Computed values

Crystal  Space group  Case  Functional  Remark  Result
wurtzite GaN (0001) film sandwiched between short-circuited LaO-terminated LaNiO3(001) electrodes  -  N = 8 cation layers, cubic (Pm-3m) perovskite LaNiO3 electrodes in-plane strained to the film, one domain  r2SCAN+rVV10  not checked against measurements; an electrode reconstructed; an interface reacted  out-of-plane zero-field polarization of the structure in the film's middle (counted from the layered hexagonal structure) 131.4 μC/cm²; electric displacement field in the film's middle 128.7 μC/cm²; out-of-plane strain in the film's middle (relative to the bulk at the same in-plane lattice) -0.1 %
hydroxylated α-Al2O3(0001) (15.3 bridging OH/nm²)  -  C atom (in a molecule with no bond to the surface; bonded to N and 2 C; C-N 1.37 Å, C-C 1.40 to 1.41 Å) of intact adsorbed benzotriazole, at a coverage of 0.73/nm²  PBEsol ΔSCF on r2SCAN+rVV10 geometries  not checked against measurements  core-level C 1s binding-energy shift (relative to C bonded to N and 2 C in gaseous benzotriazole, 1.38, 1.40 and 1.41 Å from its heavy neighbours) -1.15 eV
interstitial Bi in amorphous Zr41Si11N48  -  initial guess: largest voids, structure relaxed, mean across sites  PBEsol on r2SCAN geometries  the same calculation in r2SCAN missed its lab check; a learned potential made the glass; single hops understate the barrier to diffusion  barrier of the easiest single hop 1.37 eV; solution energy at the easiest hop's saddle (against bulk Bi) 2.48 eV
dissociation of Al(N(CH3)2)2F* into Al(N(CH3)2)2* and F* on Al/Ru-terminated RuAl(110)  -  -  r2SCAN+rVV10//rev-vdW-DF2  the same calculation in rev-vdW-DF2 missed its lab check; the slab's lower magnetic state isn't used  activation barrier from the adsorbed reactant 1.51 eV; energy of the transition state relative to the gas-phase reactant -1.75 eV
H2 adsorbed on the mixed aluminum/cobalt-terminated (110) face of CoAl already covered with 3.3 N(CH3)2 species per square nanometer  -  0.91 nm² surface supercell  rev-vdW-DF2  -  net Bader charge on the adsorbate -0.02 e; work function change on adsorption 0.00 eV; highest harmonic wavenumber of the adsorbate 4208 cm-1
amorphous ternary oxide containing gallium and zinc in a mole ratio of 1 to 5  -  Zn atom (bonded to 4 O; 3.47 Å from the defect) at an O vacancy holding one H (charge +1; as H on metal; the missing O was bonded to 1 Ga and 2 Zn; nearest metals Ga at 1.7 Å, Zn at 1.9 Å, Zn at 2.1 Å, Ga at 3.2 Å and Zn at 3.2 Å)  LAK on r2SCAN geometries  such values missed their lab check; a learned potential made the glass  quadrupole coupling C_Q of ⁶⁷Zn -16.7 MHz
rutile SnO2  P42/mnm  N on O's site, neutral, 1 unpaired electron  HSE06 (partly with r2SCAN force constants) + T-matrix  not checked against measurements; leaves out scattering by the defect's spin or reorientation  lowest resonant phonon-scattering frequency (sharp or broad, from the scattering phase shifts) 8.6 THz
gas-phase dissociative electron attachment e⁻ + NiCl2(NHMe2) → NiCl2⁻ + HNMe2  -  -  CCSD(T)//ωB97X-D3(BJ)  not checked against measurements  thermochemical threshold energy at 0 K -1.47 eV
4H-SiC  -  fluorine–aluminum defect pair (FC–AlSi), 4H polytype, charge 0, on the C site with 4 Si at 1.89 Å and the Si site with 4 C at 1.89 to 1.90 Å, atom: Al with 1 F at 1.85 Å and 3 C at 1.93 to 1.95 Å, part of the defect  PBEsol ΔSCF on r2SCAN geometries  such values missed their lab check, which had only other elements  core-level Al 2p binding-energy shift (relative to Al on Si's site at charge -1) 1.38 eV
wurtzite GaN  P63mc  Li on Ga's site next to Mn on Ga's site, charge -1, Cs symmetry, local vibrational mode: the highest of 7, mostly of atoms other than the defect's Li  PBEsol at r2SCAN's lattice  may lie within the host's longitudinal optical band  harmonic wavenumber 761 cm-1
clean Cu(111) surface  -  O atom (bonded to C and Ti; one of 2 alike) of intact adsorbed Ti(OMe)4, at a coverage of 1.14/nm²  r2SCAN+rVV10  -  bond length O-C 1.41 Å; bond length O-Ti 1.81 Å; height above the adsorbate-free surface's top heavy atom 4.5 Å
HfO2(-111) (monoclinic, hydroxylated, 2.3 terminal OH nm⁻² + 2.3 bridging OH nm⁻²)  -  surface O atom (bonded to 3 Hf, and to Zr of the adsorbate; 1.2 Å below the adsorbate-free surface's top heavy atom) beside the adsorbed product of the step O-Zr(NMe2)3* + H2O → O-Zr(NMe2)2(OH)* + HNMe2 (earlier: Zr(NMe2)4 binds at O-H and loses NMe2 as HNMe2), at a coverage of 0.76/nm²  r2SCAN ΔSCF on r2SCAN+rVV10 geometries  its lab check passed, but had no case like this; the product may have lower forms  core-level O 1s binding energy (from the vacuum level of the adsorbate-free surface, calibrated to one measured line) 535.21 eV; core-level O 1s binding-energy shift (relative to the substrate's own line) 0.00 eV; initial-state part of the O 1s shift (relative to the substrate's own line) -0.03 eV; final-state (screening) part of the O 1s shift (relative to the substrate's own line) 0.03 eV